DFT results

Crystal, Space group, Functional, Magnetic moment [μ_B/atom]
F48 La1 V15, P-1, r2SCAN+U, 0.47